First-principles data

compound  symmetry  theory  result
Zr5Sc3Fe2Co6  C2  r²SCAN  mean distance from Sc to its 8 nearest neighbours 2.758 Å; mean distance from Zr to its 8 nearest neighbours 2.747 Å
YScCuS₂Te₂O₁₄  P1  r²SCAN  mean distance from Sc to its 8 nearest neighbours 2.295 Å
YSc₃Al₄O₁₂  Pm  HSE06  mean distance from Sc to its 8 nearest neighbours 2.281 Å; mean distance from Y to its 8 nearest neighbours 2.357 Å